Calculated properties

- α-cristobalite SiO2(101) surface with 2.4 trimethylsiloxy and 2.4 OH groups per nm², band of the O-H stretch of OH bonded to Si (3 modes per cell), 1.6 nm² cell: r²SCAN+rVV10 (remark: such values missed their lab check in r2SCAN+rVV10; one of several forms of this termination) ω_harm (lowest mode of the band) 3786 cm⁻¹, ν̃_harm of the band's highest-wavenumber component 3800 cm⁻¹